Within MS1, Ti2Si (I4/mcm) is found to have a density of states within about 0.2 eV of the Fermi level of 0.461 states/eV per atom and an energy relative to the P-62m structure of 1.23 meV/atom. Within r2SCAN, SnCd3S2Se2 (Cmmm) (at the lattice parameters of Pb3SnS2Se2) is found to have a density of states within about 0.2 eV of the Fermi level of 0.126 states/eV per atom. ZnFr2F5 (P4/mmm) (-1% [110] uniaxial strain) was studied in PBEsol (remark: doubtful: the average over energy may be far from the value at the Fermi level itself, and can even change the other way), where its density of states within about 0.2 eV of the Fermi level equals 0.888 states/eV per atom. Within MS0, La2MgCa (Pmm2) is found to have a density of states within about 0.2 eV of the Fermi level of 1.150 states/eV per atom and a mean Fermi velocity of 3.081 10⁵ m/s.